(001)-oriented orthorhombic Ga3Ba4Si surface (Pmm2, orthorhombic); RPBE; ΔE_N (RPBE): -0.17 eV
monoclinic LaSbOSe2 (P2_1/m, monoclinic); optB86b-vdW; heat of formation: -1.8 eV atom⁻¹
tetragonal ZnCd2Hg2Te5 (I-4m2, tetragonal), Mn_i defect; r²SCAN+rVV10; M_tot(host cell + one Mn atom) − M_tot(host cell): 4.88 μB
LuPdGa (Pnma); DFT (r2SCAN); incompressibility: 112 GPa
rhombohedral InCs4I5 (R-3m, rhombohedral); r²SCAN+rVV10; volume per atom: 45 Å^3/atom
cubic Sn2Ca6O (Fm-3m, cubic); r²SCAN+rVV10; calculated density: 3.50 g/cm3; ΔE vs. competing phases: 27 meV/atom; cohesive energy: 3.82 eV atom⁻¹
MgAgAl (Amm2), (011) surface; RPBE; ΔE_H (RPBE): -0.122 eV; CO adsorption energy using the revised PBE functional of Hammer, Hansen and Nørskov: -0.41 eV; ΔE_H* − ΔE_CO* from RPBE: 0.29 eV
cubic Zn2Ti3N (P4_132, cubic); r²SCAN+rVV10; G: 109 GPa; E-modulus: 267 GPa